DFT results

| Formula | Space group | Case | Functional | Shear modulus [GPa] | Young's modulus [GPa] |
|---|---|---|---|---|---|
| calcium iron aluminum germanide (CaFeAlGe2) | #156 | - | r²SCAN | 36 | 91 |
| magnesium vanadium oxide (MgVO2) | #166 | - | r²SCAN+U | 121 | 295 |
| nickel aluminum oxide (NiAl3O6) | #1 | - | r²SCAN | 133 | 339 |
| Li3Co2As2Cl | #139 | no spin | r²SCAN | 35.1 | 86.3 |
| titanium carbide (TiC6) | #191 | - | r²SCAN | 173 | 417 |
| manganese iron selenide (Mn2FeSe3) | #129 | - | r²SCAN | 29 | 73 |
| barium nickel oxide (Ba2Ni2O5) | #166 | - | r²SCAN+U | 36 | 96 |
| magnesium mercury sulfide (MgHgS2) | #33 | - | r²SCAN+rVV10 | 16 | 45 |
| U4Co4GaAl intermetallic | #10 | - | r²SCAN | 86 | 220 |
| ZnFe4SiO8 | #44 | - | r²SCAN+U | 56 | 152 |
| lithium manganese phosphide (LiMnP) | #62 | - | r²SCAN | 45 | 108 |
| PaSn | Fm-3m | no spin | r²SCAN+rVV10 | 38.3 | 101 |